Calculated properties

Ti2Al3Pt3 (R-3m) by DFT-PBEsol -> polycrystalline shear modulus in the Voigt-Reuss-Hill approximation 82.22 GPa, VRH-averaged elastic modulus E 212.1 GPa, elastic constant C11 308.7 GPa, elastic constant C12 108.8 GPa, elastic constant C13 100.0 GPa, elastic constant C33 281.0 GPa
tetragonal CsBe4Bi3 (P4/mmm, No. 123) by DFT-r2SCAN -> polycrystalline shear modulus in the Voigt-Reuss-Hill approximation 17.53 GPa, VRH-averaged elastic modulus E 44.64 GPa, elastic constant C11 81.70 GPa, elastic constant C12 7.49 GPa, elastic constant C13 18.51 GPa, elastic constant C33 47.63 GPa